First-principles data

otherwise H-passivated (110) surface of Ge, band of the symmetric Ge-H stretch of GeH3 bonded to Ge (one mode per cell) at the reacting site before the step GeH3* → GeH* + H2(g) (at two bonded surface atoms (Ge-GeH3 and Ge-H)), 1.4 nm² supercell by r2SCAN+rVV10 -> mean bond distance of the stretching bonds 1.531 Å, bond-projected interatomic force constant in Cartesian coordinates 15.6 eV/Å²